Computed values

Nb6Cr [C2/m], -0.5% uniaxial strain along [100]; SevenNet-l3i5 (machine-learned potential) (remark: without LO-TO splitting); highest optical phonon frequency at Γ 225 cm-1
Pt₃Cd [P4/mmm, No. 123]; LDA (remark: without LO-TO splitting); highest optical phonon frequency at Γ 191 cm-1